DFT results

Within r²SCAN, ScIn5GaAl5O18 (Cm) is found to have a V/N of 12 Å³/atom.

Within r²SCAN, Ni3CuN (Pm-3m) is found to have a V/N of 10 Å³/atom.

Within r²SCAN, Mg16Ti15OsO48 (R3) (remark: the magnetic order is undecided) is found to have a largest site-resolved magnetic moment of 0.91 Bohr magnetons, a magnetic polarization J of 0.03 T and a lowest energy among non-FM spin configurations, referenced to FM of 0.0 meV per magnetic atom.

Within the study of adsorption in HSE06+D4 (starting from r2SCAN's structures), the (0001) surface of K2Nb4Mo2O17 (P-3m1) (slab: large) is found to have an energy of adsorption of OH from the D4-corrected HSE06 hybrid functional of 2.51 eV.

Within r2SCAN+rVV10, BaCdSiTe4 (Ama2) is found to have a V/N of 36 Å³/atom.

Within r2SCAN0, trigonal Ba35MgO36 (P3m1) is found to have an E_f of -2.7 eV/atom.

Within r2SCAN+rVV10, tetragonal IPtSb (P4_2/mmc) is found to have a magnetic moment of 0.0 μ_B/atom.

monoclinic Al7FeGa8Mg8O32 (C2) was studied in r²SCAN (remark: the magnetic order is undecided), where its magnetic moment equals 0.1 μ_B/atom.

orthorhombic Ba2InO5Y(010) (Ima2) was studied in r²SCAN, where its IP equals 5.3 eV.

orthorhombic Ag9Mg5 (Pmma) was studied in r²SCAN, where its V/N equals 18 Å³/atom.

zinc-blende HPd was studied in r²SCAN, where its E_f equals -0.1 eV/atom.

Within r2SCAN+rVV10, rhombohedral CeO4Th (R-3m) is found to have a bulk modulus B of 199 GPa.

monoclinic CoGe6Sc2 (C2/m) was studied in r²SCAN, where its density equals 6.20 g/cm^3, its decomposition energy ΔEd (compound minus competing phases) equals -1 meV atom⁻¹, its crystal binding energy relative to isolated atoms equals 4.44 eV/atom and its density of states at the Fermi level equals 0.36 per eV per atom.

Within r²SCAN, trigonal Al3SbTe6 (P-31c) is found to have a V/N of 44 Å³/atom.

rhombohedral BaNi3O7(11-20) (R-3) (spin-unpolarized) was studied in r2SCAN+U, where its surface energy per unit area equals 1.4 J/m².

orthorhombic GePd3 (Pnma) was studied in r²SCAN, where its E_f equals -0.4 eV/atom.